Computed values

RPBE//rev-vdW-DF2 gives Al(Me-amd)I adsorbed on Al/Ir-terminated IrAl(110) (Me-amd: N,N'-dimethylacetamidinate) (remark: the same calculation in rev-vdW-DF2 missed its lab check; some starts fell apart, so it may be short-lived) a formation energy E_f with respect to solid aluminum and gaseous CH4, NH3, HI and H2 of 1.83 eV.
B3LYP-D4/C-PCM predicts that the first transition state in the aqueous cleavage of the Sn-O bond of Sn(CH3)(OH)2-OSn(OH)2CH3 (a cluster model of a tin-oxo resist) by H2O2 (keeping its O-O bond) (3 further explicit waters, etchant at 1 mol/L, a path on which the metal first binds the new group; at this point: Sn-O forms and 2 H transfers) has a d(Sn–O) for the bond to the leaving group of 2.019 Å, a magnitude of the imaginary vibrational frequency of 559 1/cm, a forming Sn–O bond distance of 2.259 Å and an attack angle relative to the bond to the leaving group of 80 degrees.
r2SCAN predicts that an O atom (bonded to 1 Ga and 2 Zn; to 1 Ga and 3 Zn without the defect; 2.74 Å from the defect) at an O vacancy (charge 0; the missing O was bonded to 1 Ga and 2 Zn; nearest metals Ga at 1.6 Å, Zn at 1.6 Å, Zn at 2.8 Å, Zn at 3.0 Å and Zn at 3.3 Å) in amorphous In-Ga-Zn oxide (In:Ga:Zn = 2:1:1) (remark: such values missed their lab check; a learned potential made the glass) has a C_Q (e²qQ/h) of ¹⁷O of 4.48 MHz and an EFG asymmetry parameter η of 0.86.
PBE0-D3(BJ)//ωB97X-D3(BJ) predicts that the gas-phase oxidative addition Ru(CH2CHCHCH2)(CO)2 + HCl → RuH(CH2CHCHCH2)Cl(CO)2 (remark: the same calculation in ωB97M-V missed its lab check on transition metals' reaction enthalpies; a species has a lower, rearranged form; the path may end in a higher isomer of the product) has a 298 K reaction enthalpy of -91.8 kJ mol⁻¹.
scalar-relativistic r2SCAN gives a free pair of neutral argon and strontium atoms (head-on impact, CM-frame energies, lowest electronic state obtained) (remark: not checked against measurements) a minimum internuclear distance at a collision energy of 1 eV of 2.466 Å, a minimum internuclear distance at a collision energy of 3 eV of 2.129 Å, a minimum internuclear distance at a collision energy of 10 eV of 1.778 Å, a minimum internuclear distance at a collision energy of 30 eV of 1.448 Å, a minimum internuclear distance at a collision energy of 100 eV of 1.090 Å and a minimum internuclear distance at a collision energy of 300 eV of 0.808 Å.
PBE0-D3(BJ) predicts that the gas-phase reaction ReCp(CO)2(CNMe) → ReCp(CO)2 + CNMe (CNMe: methyl isocyanide) (remark: not checked against measurements) has a BDE at 298 K of 298.6 kJ mol⁻¹ and a reaction entropy change at 298 K, 1 bar of 139 J/(mol K).
transition-state theory on rev-vdW-DF2//r2SCAN+rVV10 gives the reaction O-H* + RuO4 → O-RuO3(OH)* at a full inhibitor layer of trimethoxy(propyl)silane (bound by Si(nPr)(OMe)3 + H* → SiC5H13O2* + CH4O; 2.8 per nm²) on a-SiO2 with a surface OH coverage of 4.1 per nm² (lateral cell area 1.45 nm², under 10 Pa of gas) (remark: not checked against measurements; an unconfirmed saddle; one patch of a glass that a learned potential made; the product can fall back, so it assumes a further step that takes 1 s; the slab has a lower form; with estimated vibrations) a log10(r_net / s⁻¹) per site at 150 °C, competing reactions neglected of -30.8, a log10(r_net / s⁻¹) per site at 250 °C, competing reactions neglected of -27.2 and a log10(r_net / s⁻¹) per site at 350 °C, competing reactions neglected of -24.8.
r2SCAN predicts that B on Al's site next to a vacancy of N in wurtzite AlN (space group P63mc) (in its lowest form at each charge) (remark: not checked against measurements) has a lowest principal value of the elastic dipole tensor for q = -1, EF = E_VBM (positive = expansive) of -16.2 eV, a median eigenvalue of Pij for q = -1 and EF = Ev (positive = lattice expansion) of -0.4 eV and a maximum principal elastic dipole, charge -1, EF − E_VBM = 0 (positive for expansion) of 6.7 eV.
ωB97M-V without VV10//ωB97X-D3(BJ) gives gaseous MoMe2 (name: dimethylmolybdenum) (remark: not checked against measurements) a mean static electronic polarizability volume α′ of 12.5 Å3.
transition-state theory on RPBE//r2SCAN+rVV10 predicts that the reaction PH3(g) → PH2* + H* (dissociative adsorption; PH2 goes to the Si atom and H to the Ge atom) at the two atoms of one dimer (bare Si and bare Ge) on otherwise H-covered Si(001)-2×1 (2.36 nm² cell) (remark: r2SCAN+rVV10 missed its lab check on barriers) has a log10 k (s⁻¹) for barrier crossing from the adsorbed state, 800 °C of 9.4 and a log10 k (s⁻¹) for barrier crossing from the adsorbed state, 1000 °C of 9.9.
r2SCAN-D4//ωB97X-D3(BJ) predicts that the gas-phase abstraction NbH3Cp2 + H → NbH2Cp2 + H2 (remark: the same calculation in ωB97M-V missed its lab check on transition metals' reaction enthalpies) has a 298 K reaction enthalpy of -175.6 kJ mol⁻¹.
PBEsol on r2SCAN geometries predicts that Co diffusion by exchange with a vacancy in RuTi (space group No. 221) (occupying the Ru lattice site, associated with a missing Ru atom) (remark: not checked against measurements) has a solute–vacancy binding enthalpy at 0 K (positive when the pair is bound) of 0.17 eV.